Compound; Space group; Case; Functional; Remark; Result
Bi2O2Te; #139; -; rVV10; -; DOS near EF (about ±0.2 eV) 0.063 states/eV per atom
Ag3Ru4; #166; ε_biax = -2% in the (0001) plane; PET-MAD-S 1.6 (machine-learned potential); -; "ΔE vs. the undeformed cell 19.68 meV/atom; mean in-plane stress (negative in compression) -11.05 GPa"
Lu4CO3; Cmmm; -4.5% biaxial strain in the (001) plane; r2SCAN; doubtful; ΔE vs. the undeformed cell 67.64 meV/atom
ZnSn4Se5; R-3m; -; r2SCAN; -; cell volume per atom 25.5 Å³/atom
MnFe2PtPd2; P4mm; on the lattice of MnFe2PtNi2; HSE06; -; "DOS near EF (about ±0.4 eV) 0.354 states/eV per atom; largest local spin magnetic moment μ_spin 4.099 μB"
Cs3K2AgSb2; #166; ε_biax = -2.4% in the (10-10) plane; MACE-MPA-0 (machine-learned potential); -; cell volume per atom 41.0 Å³/atom
C10H14O4Ni; #2; -; LDA; doubtful; hole eff. mass (directional harmonic avg.) 2.694 m₀
Al6Se5S; #156; ε_biax = -3% in the (0001) plane; HSE06+D3; -; cell volume per atom 23.6 Å³/atom
Cu2Al3; #164; ε_biax = -1.6% in the (10-10) plane; PET-OMat-S (machine-learned potential); -; cell volume per atom 14.7 Å³/atom
KAg3HfTe4; #215; -; LDA; -; theoretical energy gap 1.32 eV
Cr2FeNi3; #123; -; r2SCAN; doubtful: it includes the strain energy of another functional's geometry; formation energy 0.13 eV per atom
In2VAsO8; #82; -; PBEsol; -; formation energy -1.77 eV per atom